Cu2SiSe3 (space group Imm2) (at 2 GPa) was studied in DFT (r2SCAN), where its average volume per atom equals 20.2 Å^3/atom.